Formula; Symmetry; Case; Functional; Remark; Result
AuHf4Pt3; #6; point defect Hg_Au, site fraction 1/4; DFT-r2SCAN; -; substitution energy 1.16 eV
Al3HfScZn; #160; -; PET-OMAD-S (machine-learned potential); -; energy of mixing from Sc2ZnAl3 and Hf2ZnAl3 in the R-3m structure 17.10 meV/atom
ordered Sr0.5Ca0.5S0.5Se0.5; #160; point defect V_Sr^0, relative to the pure elements, supercell of 28 atoms; DFT (LDA); doubtful: it includes the strain energy of another functional's geometry; formation energy 7.18 eV
B3CCr8; #89; -; TPSS; doubtful: it includes the strain energy of another functional's geometry; energy of mixing from Cr2B and Cr2C in the I4/mcm structure -4.453 meV/atom
HfS3Se3Zr2; #146; atomically thin sheet, 1-layer slab; r2SCAN+D3(BJ); -; mean electron effective mass 0.46 electron masses
Al2MoTi(010); #44; 8.4 Å thick; DFT-HSE06; -; density of states within about 0.2 eV of the Fermi level 0.505 states/eV per atom
Ruddlesden–Popper O7Sr3Ti2; -; point defect Mn_Ti, site fraction 1/8; DFT-r2SCAN; -; substitution energy 3.97 eV
Bi2O6U(10-10); #164; 10.0 Å thick; DFT-r2SCAN; -; surface energy 0.87 J/m²
Co5Cu2Ni; #25; point defect V_Co^0 (next to 8 Co and 4 Cu), 32-atom host supercell; DFT-r2SCAN; -; "density of states within about 0.4 eV of the Fermi level 0.830 states/eV per atom; spin polarisation near the Fermi level -66.66 %; net spin moment of the cell 37.77 μB; largest spin moment on one atom 1.970 μB"
AlAuS2(110); #13; 6.3 Å thick; DFT-HSE06; -; ionization potential 7.33 eV
InPd; #221; -; DFT-PBEsol; -; bulk modulus 138 GPa
Ba2Pt(11-20); #166; 13.5 Å thick; SevenNet-l3i5 (machine-learned potential); -; surface energy 0.31 J/m²
Au4In2SnSb; I4/mmm; -; DFT-r2SCAN; -; "lattice constant a 5.668 Å; lattice constant c 11.45 Å"
Y4Se3S; Pm-3m; neutral S vacancy, 32-atom cell, from the pure elements; PET-OMAD-S (machine-learned potential); -; formation energy 4.30 eV
ordered In0.5Al0.5Se; #140; -; DFT-PBEsol; -; density of states within about 0.2 eV of the Fermi level 0.092 states/eV per atom
Al3As4In4Sb3; #44; point defect V_As^0 (site 4 of 4), relative to the pure elements, supercell of 28 atoms; SCAN+rVV10; doubtful: it includes the strain energy of another functional's geometry; formation energy 2.81 eV
Co3Fe2Pd3; #156; -; DFT-PBEsol; -; "lattice constant a 2.646 Å; lattice constant c 16.44 Å"
Mn2Ni4Zn3; C2/m; (100) surface, 11.2 Å film; HSEsol; -; net magnetic moment 1.11 μB per atom
Sr4PSe2; Cmcm; -; TM; -; density of states within about 0.4 eV of the Fermi level 0.455 states/eV per atom
Al2SnTe; #122; -; DFT-HSE06; -; "elastic constant C44 32.90 GPa; Poisson's ratio (Hill average) 0.262; longitudinal speed of sound in a polycrystal 4.459 km/s; transverse speed of sound in a polycrystal 2.532 km/s; elastic Debye temperature 269.0 K"
Ta2Ni3PdAu2; C222; -; DFT (LDA); -; density of states within about 0.4 eV of the Fermi level 0.741 states/eV per atom
ordered In0.5Al0.5As0.375Sb0.625; #42; point defect As_Al^0 (next to 2 As and 2 Sb), 32-atom host supercell; DFT-HSE06; -; theoretical gap between filled and empty levels 0.071 eV
Mo3N6TiZr2; #149; point defect Ti_Mo^0 (site 1 of 3), relative to the pure elements, supercell of 36 atoms; PET-OMat-S (machine-learned potential); -; formation energy -2.17 eV
YSc3In2N6; P3m1; neutral Sc-on-In antisite (site 1 of 2), 48-atom cell, from the pure elements; r2SCAN+D3(BJ); -; formation energy -4.31 eV
CoNi2Si4V2(11-20); #156; 3.8 Å thick; BLYP; doubtful: it includes the strain energy of another functional's geometry; surface energy 1.26 J/m²
Na4Li4HfSnO8; P-1; -; rSCAN; doubtful: it includes the strain energy of another functional's geometry; energy of mixing from Na2Li2HfO4 and Na2Li2SnO4 in the C2/m structure 7.918 meV/atom
Y2SSe2; Immm; -; DFT-HSE06; -; formation energy -2.20 eV per atom
CuO2Rb; #15; point defect Ba_Rb, site fraction 1/8; r2SCAN+D3(BJ)-ATM; -; "net spin moment of the cell 1 μB; largest spin moment on one atom 0.285 μB"
Al2Se4Zn(101); #121; 9.7 Å thick; DFT (LDA); doubtful: it includes the strain energy of another functional's geometry; surface energy 0.68 J/m²
Ca2Mg3Ir; P63/mmc; (10-10) surface, 5.1 Å film; r2SCAN+D3(BJ); -; work function 2.78 eV
InPd2Zr3; #123; -; MACE-MPA-0 (machine-learned potential); -; volume 19.7 Å³ per atom
Ru2VZn; #123; -; DFT-HSE06; -; formation energy -0.40 eV per atom